The point defect N_i in Hf3Ni2Si3 (Cmcm) was studied in DFT (r2SCAN), where its change of the cell's net moment with one N atom added equals 0.00 μB.